First-principles data

m-hafnium(IV) oxide, La_Hf center, total magnetic moment 1 μB for q = 0 and 0 μB for q = -1 / DFT-HSE06 (remark: such values missed their lab check) / effective phonon frequency ħΩ for charge state 0 in the 0/-1 configuration coordinate diagram 26 meV / Franck–Condon shift dFC in charge state -1, from the geometry of charge state 0 1.55 eV / Huang–Rhys factor S for relaxation in charge state -1 from the geometry of charge state 0 48 / effective phonon frequency ħΩ for charge state -1 in the 0/-1 configuration coordinate diagram 28 meV / PL band width W(0 K) for electron capture by the 0 state 0.61 eV